Calculated properties

We ran rev-vdW-DF2 on PbSi5C3Ge3 [P3m1] (at 4 GPa) and found that its volumetric strain is -5.316 %. We ran GGA-PBEsol on ZrSi3C2Ge2 [R3m] (at 2.5 GPa) and found that its volumetric strain is -1.917 %. When alpha-quartz SiO2 [P3221] (at 10 GPa) is calculated with GGA-PBE, the volumetric strain is -17.68 %. We ran GGA-PBEsol on KLaZr2O6 [P4/mmm] (at 10 GPa) and found that its volumetric strain is -5.225 %. When Na3SbS3 [R3c] (at 6 GPa) is calculated with GGA-PBEsol, the volumetric strain is -14.46 %. We ran r2SCAN meta-GGA on vysotskite (PdS) [P42/m] (at 12 GPa) and found that its volumetric strain is -7.541 %. We ran r2SCAN meta-GGA on ordered Zr0.75Hf0.25O2 [P4/mmm] (at 4.5 GPa) and found that its volumetric strain is -1.662 %. When BiCuSeO [P4/nmm] (at 10 GPa) is calculated with r2SCAN meta-GGA, the volumetric strain is -8.929 %.